Formula & Space group & Case & Functional & VBM depth below vacuum [eV] \\
\hline
CaGa2As2(01-12) slab & R-3m & terminated by half a layer of Ca over Ga, from the bulk band edges & r²SCAN & 2.4 \\
Ca2Hf7O16 & R-3 & (0001) surface, ending in 3 O over 3 Hf, from the bulk band edges & HSE06 & 7.3 \\